Computed values

Within Boltzmann equation in PET-MAD, on a structure that the potential relaxed and DFT didn't, TaHfKCsON3 in Pbca (temperature: 300) is found to have a wave-like tunneling fraction of κL at 300 K from the Boltzmann transport equation with a machine learning potential of 41.55 %, a proportion of heat-carrying phonon scattering due to 4-phonon interactions at 300 K (Peierls-Boltzmann equation, machine-learning force field) of 20.1 %, a thermal-conductivity-weighted median phonon mean free path at 300 K from the BTE with a machine-learning interatomic potential of 5.6 nm, a κL along a at 300 K (MLIP, BTE) of 1.25 W/(m K), a MLIP-BTE κl ∥ b at 300 K of 1.14 W/(m K) and a c-axis κ_lat at 300 K from Boltzmann transport with a machine-learned force field of 1.18 W/(m K).
Within r2SCAN, LuNaF4 in I41/amd is found to have a formation energy from the elements of -3.93 eV per atom.
In4LaKI8 in I-4 was studied in r2SCAN+rVV10, where its formation energy from the elements equals -1.01 eV per atom.
AlSi2ON3 in P21/m was studied in r2SCAN, where its V/N equals 10.8 Å³/atom.